Computed values

compound, space group, case, functional, remark, formation enthalpy [eV]
Li2TaNbO6, R3, "neutral Li interstitial, 40-atom cell, from the pure elements", PBE, doubtful: it includes the strain energy of another functional's geometry, -0.27